First-principles data

According to DFT-PBEsol, the C_{N} defect (next to 2 Nb and 4 Ta) in TaNb2N3 (P2_1/m, #11) (1 in 12) has a density of states within about 0.4 eV of the Fermi energy of 0.252 states/eV per atom.
At the r²SCAN-L level, a (110)-oriented Sc5GeS4 surface (I4/m, #87) (11.7 Å film) shows a work function Φ of 2.6 eV.
At the DFT-r2SCAN level, the Nb_{V} defect in Y2VO5 (C2/c, #15) (1 in 4) shows a substitutional energy of 0.3 eV.
According to DFT-PBEsol, BaIr2GaSn (P4/nmm) (remark: without LO-TO splitting) has a highest-frequency Γ mode without LO–TO splitting of 202 cm^-1.
According to DFT-r2SCAN, La4CoSb2 (Cmmm, #65) has a volume per atom of 30 Å³/atom.
According to PET-MAD-S 1.6 (machine-learned potential), Nb2VC2 (C2/m, #12) has a lowest zone-centre optic mode frequency (negative when imaginary) of 159.0 cm^-1.
At the DFT-PBEsol level, a (010) film of LaRu2B2 (about 9 Å thick, with Nd for the outermost La) shows a mean nearest-neighbour (NN) spacing of 2.195 Å, a vertical distance between the top and bottom atoms of 7.495 Å and a distance from a substituted site to the nearest host atom in the film of 2.882 Å.
At the r²SCAN+D3(BJ)-ATM level, Zn substituting for Mg in MgIn8 (I4/mmm) (1 in 4) (remark: doubtful) shows a density of states within about 0.4 eV of the Fermi energy of 0.434 states/eV per atom.
At the DFT-PBEsol level, a (110)-oriented Nb2CrRu surface (P4/mmm, #123) (8.7 Å film) shows a work function Φ of 4.6 eV.
According to r²SCAN+rVV10, SnGeSe2 (P2_1/m, #11) has a theoretical min. direct gap of 1.089 eV.
At the vdW-DF-cx level, Mg7Al (I4/mmm, #139) (remark: doubtful) shows a density of states within about 0.4 eV of the Fermi energy of 0.449 states/eV per atom.
At the DFT (LDA) level, the In_{Ga}⁰ defect (site 1 of 2) in InGa2P3 (R3, #146) (24-atom cell) shows a theoretical widest DOS gap near the Fermi level EF of 0.703 eV and a theoretical energy separation between the highest filled and lowest empty states of 0.703 eV.